Simulation summary

monoclinic iridium diselenide (C2/m) | AM05 | density of states within about 0.4 eV of the Fermi energy: 0.287 states/eV per atom